LAK on r²SCAN geometries predicts that an O atom (bonded to 3 Ga; 2.78 Å from the defect) at interstitial H (charge +1; as a hydroxyl; nearest metals Ga at 2.4 Å, Zn at 2.5 Å, Ga at 2.6 Å, Ga at 3.0 Å and Ga at 3.1 Å) in amorphous ternary oxide containing gallium and zinc in a mole ratio of 2 to 1 (remark: such values missed their lab check; a learned potential made the glass) has a nuclear quadrupole coupling constant C_Q of ¹⁷O of 5.82 MHz. r²SCAN+rVV10 predicts that the etch step (*Ge)SiCl3 + *Ge-Cl → *Ge + *Ge + SiCl4(g) (SiCl4 leaving, with a neighbour's Cl; once the site has reacted with 2 Cl2) on (100) surface of Si0.5Ge0.5 in the 2×1 reconstruction with one Cl at each end of every dimer (at the Si that starts bonded to Cl at 2.07, Cl at 2.07, Cl at 2.08, Cl at 2.68 and Ge at 2.55 Å, whose 2.55 Å bond breaks, 1.22 nm² cell) (remark: includes the strain of a crowded layer; one random arrangement of the alloy; so low a frequency is only rough) has a lower bound for the imaginary wavenumber at the transition state of 85 cm⁻¹. B3LYP-D4/C-PCM with no outer waters predicts that the aqueous species Mo(C2H5O7P2)(OH)(H2O)3⁻ (octahedral, quartet, ligand bound by 2 phosphoryl O, protonated at alcohol O and phosphoryl O; ligand, in any protonation state: 1-hydroxyethane-1,1-diphosphonate) has a shortest bond length from Mo to the ligand's phosphoryl O of 2.066 Å, a longest Mo–O(phosphoryl) bond length of 2.088 Å, a Mo–O(hydroxide) bond distance of 2.066 Å, a shortest Mo–OH2 bond length of 2.198 Å and a maximum Mo–O(water) bond length of 2.208 Å. RPBE gives IrSi in Pnma (MnP prototype, b < a < c setting, [001] tensile loading, other stresses relaxed to zero) a true tensile stress σ at ε = 15% of 22.5 GPa, a true tensile stress σ at ε = 16.2% of 23.3 GPa, a true tensile stress σ at ε = 17.5% of 23.2 GPa and a true tensile stress σ at ε = 20% of 22.3 GPa. HSE06 on r²SCAN geometries gives an O atom (bonded to 2 In and 2 Zn; 2.96 Å from the defect) at an O vacancy holding one H (charge +1; as H on metal; the missing O was bonded to 1 In and 3 Zn; nearest metals Zn at 1.7 Å, Zn at 2.0 Å, Zn at 2.3 Å, In at 2.8 Å and In at 3.1 Å) in amorphous ternary oxide containing indium and zinc in a mole ratio of 1 to 2 (remark: such values missed their lab check; a learned potential made the glass; includes a lasting rearrangement of the glass) a nuclear quadrupole coupling constant C_Q of ¹⁷O of -3.61 MHz. r²SCAN predicts that one N atom captured by the Al monovacancy in Al3Nb in I4/mmm (lowest-energy Al site, N coordinated by 3 Al and 2 Nb) has a Bader charge on N of -2.16 e and a nitrogen atomic volume V from Bader partitioning of 14.4 Å3. RPBE ΔSCF on r²SCAN+rVV10 geometries predicts that a P atom (in Cl2P; bonded to 2 Cl, and to Ti of the surface) of reacted PCl3 (split into Cl2P (on Ti) and Cl (on Ti)) on clean (100)-oriented TiN surface (θ = 0.86 nm⁻²) (remark: not checked against measurements; other products may be lower) has a P 2p3/2 BE shift from P with 3 bonded Cl neighbors in PCl3 vapor (WF of the adsorbate-free surface added) of -6.83 eV. r²SCAN gives an O atom (bonded to 2 In, 1 Ga and 1 Zn; 2.96 Å from the defect) at an O vacancy with one H 3.6 Å away (charge -1; as H on metal; the missing O was bonded to 2 In, 1 Ga and 1 Zn; the metals nearest to the vacant site are Zn at 1.8 Å, In at 1.8 Å, Zn at 2.5 Å, In at 2.7 Å and In at 3.5 Å) in amorphous phase of In-Ga-Zn-O with 4:1:1 cation stoichiometry (remark: not checked against measurements; a learned potential made the glass; it may ionize in a larger cell; metals trap two of the electrons, and in HSE06 such forms are almost never as stable as charge +1; without the cell's charged background, about 0.2 eV higher per unit of positive charge; with the core hole its sign may differ) an initial-state ΔBE(O 1s) vs. the O mean in the defect-free film of -0.22 eV and a ΔE_B(O 1s, initial state) with respect to the same site in the defect-free cell of -0.01 eV. r²SCAN+rVV10 gives the etch step *Ga + *NH + HF(g) + NH3(g) → *Ga-F + *NH-H + NH3(g) (HF splitting its H-F bond over Ga and NH, with NH3 as the proton's relay) on GaN(10-10) with each surface Ga terminated by one F and each surface N by one H (A_cell = 0.99 nm²) (remark: the product has a lower form) a highest occupied energy level of the slab relative to vacuum after the reaction step and removal of any gaseous product of -8.35 eV, a lowest unoccupied energy level of the slab relative to vacuum after the reaction step and removal of any gaseous product of -5.45 eV and a change in perpendicular dipole moment per cell from the starting surface to the end of the step (positive towards the vacuum, any evolved gas removed) of -0.14 e Å. LC-ωPBE-D3(BJ)/SMD//B3LYP-D4 gives Si–O bond cleavage in the low-k organosilicate cluster model Si(OSiH3)(CH3)2–OSiH3 by HF with HCl in aqueous solution (microsolvated by 3 additional H2O, c(preassociated etchant) = 1 mol/L, associative path) (remark: this method missed its lab check; in ωB97M-V/SMD it lies below a neighboring minimum, so is no barrier from that side) a free energy of the second transition state (Si–O bond breaking) relative to the isolated reactants at 25 °C of 74.2 kJ/mol. ωB97X-D3(BJ) gives the reaction of SiH2I2 with H2O2 to form SiHI2OOH and H2 in the gas phase a Si–H bond distance (reacting bond, first reactant) of 1.48 Å, a Mayer bond order of the first reactant's reacting silicon–hydrogen bond of 0.94, a Si partial charge in the first reactant (Hirshfeld scheme) of 0.24 e, a H–O bond length (reacting bond, second reactant) of 0.97 Å and a second-reactant Mayer bond order for the H–O bond that undergoes reaction of 0.98. r²SCAN ΔSCF on r²SCAN+rVV10 geometries gives a C atom (in C2H3O2; bonded to 2 O and C) of reacted acetic acid (split into C2H3O2 (on Sn) and H (on O)) on bare rutile SnO2(110) (coverage 0.78 per nm²) (remark: its lab check passed, but had no case like this; other products may be lower; less sure, as electrons probably drifted into a level that the hole pulls down) a C 1s BE (vs. E_vac of the adsorbate-free surface, one-point calibration to experiment) of 295.28 eV. PBEsol ΔSCF on r²SCAN+rVV10 geometries gives a Si atom (bonded to H and 3 Cl) of intact adsorbed SiHCl3 on clean Rh(111) (θ = 1.01 nm⁻²) (remark: its lab check passed, but had no case like this; at best metastable, as a reacted form is lower) a BE(Si 2p3/2) relative to the Fermi edge with single-line experimental calibration of 102.75 eV. HSE06 on r²SCAN geometries predicts that an O atom (bonded to 1 In and 3 Zn; 3.42 Å from the defect) at interstitial H (charge -1; as a hydroxyl; nearest metals Zn at 2.5 Å, Zn at 2.5 Å, Zn at 2.5 Å, Zn at 2.8 Å and Ga at 3.2 Å) in amorphous phase of In-Ga-Zn-O with 1:1:4 cation stoichiometry (remark: such values missed their lab check; a learned potential made the glass; it may ionize in a larger cell; metals trap two of the electrons, and in HSE06 such forms are almost never as stable as charge +1) has a nuclear quadrupole coupling constant C_Q of ¹⁷O of -2.02 MHz. harmonic transition-state theory on optB88-vdW//rev-vdW-DF2 gives the reaction ZrCpCl3* + AlCl3* → ZrCpCl2* + AlCl4* on Al-terminated D023-ZrAl3(110) (remark: the same calculation in rev-vdW-DF2 missed its lab check on barriers; further bonds break past the saddle) a log10 of the forward rate constant in s⁻¹ at 200 °C, per site at unit coverages of 6.4, a log10 of the forward rate constant in s⁻¹ at 300 °C, per site at unit coverages of 7.4, a log10 of the forward rate constant in s⁻¹ at 400 °C, per site at unit coverages of 8.0 and a log10 k_b (s⁻¹ per site, unit coverages) at 300 °C of 7.1. HSE predicts that a N substitutional on C next to the N interstitial in 4H-SiC in P63mc (at the k site of C, total magnetic moment 0 μ_B for q = +2 and 1 μ_B for q = +1) (remark: the pair isn't bound at some charges) has a mass-weighted displacement ΔQ between charge states +2 and +1 of 0.84 amu^½ Å and a maximum atomic displacement between charge states +2 and +1 of 0.09 Å. r²SCAN with semicore states gives an O atom (bonded to 3 In and 1 Ga at 1.87 to 2.35 Å) in amorphous In-Ga-Zn oxide (In:Ga:Zn = 2:1:2) (defect-free, quenched sample 6) (remark: such values missed their lab check; a learned potential made the glass) a nuclear quadrupole coupling constant C_Q of ¹⁷O of -4.47 MHz. HSE gives a vacancy on the Si site with added H near the Si3N4/Si(001) interface (located in Si, interface 1 at a distance of 3.8 Å) (remark: one site in one model; includes a wider rearrangement of the stack; the passivant doesn't stay bonded at the defect; not checked against measurements) a binding energy relative to an isolated H atom with the Fermi level at the Si valence band maximum (positive = bound) of 2.91 eV. RPBE predicts that H diffusion along the Σ5 (210)[001] symmetric tilt grain boundary in fcc Cu (remark: the same calculation in r2SCAN missed its lab check) has an E_a along [001], with any defect formation energy included of 0.15 eV, an E_a along [1-20], with any defect formation energy included of 0.29 eV, a minimum activation energy over directions, referenced to bulk diffusion of -0.16 eV and a segregation-corrected activation energy difference, Q_gb + E_seg − Q_bulk (easiest direction) of -0.38 eV. r²SCAN gives a Zn atom (neighbours O at 1.95, 1.97 and 1.98 Å; H at 1.66 Å; nearest metal Zn at 2.92 Å; 1.66 Å from the defect) at an O vacancy with one H 2.6 Å away (charge +1; as H on metal; the missing O was bonded to 1 In and 3 Zn; the metals nearest to the vacant site are Zn at 2.4 Å, Zn at 2.6 Å, Zn at 2.7 Å, In at 2.9 Å and Zn at 3.1 Å) in amorphous ternary oxide containing indium and zinc in a mole ratio of 1 to 5 (remark: such values missed their lab check; a learned potential made the glass; includes a lasting rearrangement of the glass) a QCC C_Q for Zn-67 of 13.2 MHz and a η_Q of 0.81. r²SCAN gives an O atom (bonded to 2 Ga and 1 Zn; 3.64 Å from the defect) at an O vacancy holding one H (charge +1; as H on metal; the missing O was bonded to 1 In, 1 Ga and 1 Zn; nearest metals Zn at 1.8 Å, In at 2.0 Å, Ga at 2.5 Å, Ga at 3.3 Å and In at 3.7 Å) in a-InGaZnO4 (cooling rate 3 K/ps) (remark: such values missed their lab check; a learned potential made the glass) a nuclear quadrupole coupling constant C_Q of ¹⁷O of 5.09 MHz and a η_Q of 0.64. r²SCAN+rVV10 on rev-vdW-DF2 geometries predicts that an ordered monolayer of the phosphonic acid C11H23O3P (R-PO(OH)2 → RPO3H* + H*, R = undec-10-enyl, H* on a surface anion) on clean rutile TiO2(110) slab (remark: this kind of calculation missed its lab check; sensitive to the slab's thickness; at one density or more, not every molecule is bonded to the surface; at one density or more, protons moved, so the layer isn't quite the equation's product) has a surface coverage that minimizes the energy per molecule (out of 2.61, 3.49 and 5.23) of 2.61 molecules/nm². DD-RSH-CAM gives a Ta substitutional on Zr in zircon (ZrSiO4) (remark: this method missed its lab check on levels) a ZPL for capture of a valence-band hole (initial charge state 0) of 5.51 eV, a lattice relaxation energy for hole capture by the 0 charge state of 1.00 eV, a mean phonon energy ħω for hole capture at q = 0 of 96 meV, a lower-bound Huang-Rhys factor for capture of a hole by the defect with charge 0 of 10.4, a classical hole capture barrier (q = 0) of 5.07 eV and a PL peak position for radiative hole capture by the 0 charge state of 4.51 eV. rev-vdW-DF2 gives an adlayer of SiCl on Si/Ti-terminated Ti5Si3(0001) (1.44 nm² cell) (remark: not checked against measurements; at best metastable in rev-vdW-DF2) an average formation energy per adsorbate at a coverage of 6.9 nm⁻², relative to gas-phase SiH4, HCl and H2 of -1.53 eV and an average formation energy per adsorbate at a coverage of 9.0 nm⁻², relative to gas-phase SiH4, HCl and H2 of -1.38 eV.